| compound | symmetry | system | theory | calculated smallest direct gap [eV] |
|---|---|---|---|---|
| carbon dioxide (CO2) | Pbcn | biaxial ε_∥ = -0.75%, (100) plane | HSE06+D3 | 8.361 |